First-principles data

Formula  Case  Theory  Remark  ¹⁷O quadrupole coupling constant (C_Q) [MHz]
a-InGaZnO4 (cooling rate 270 K/ps)  O atom (bonded to 1 In, 1 Ga and 2 Zn; 3.03 Å from the defect) at an O vacancy holding one H (charge -1; as H on metal; the missing O was bonded to 2 In and 2 Ga; nearest metals Ga at 2.1 Å, In at 2.4 Å, Ga at 2.4 Å, In at 2.8 Å and In at 3.2 Å)  HSE06 on r²SCAN geometries  such values missed their lab check; a learned potential made the glass; it may ionize in a larger cell; metals trap two of the electrons, and in HSE06 such forms are almost never as stable as charge +1; includes a lasting rearrangement of the glass  1.74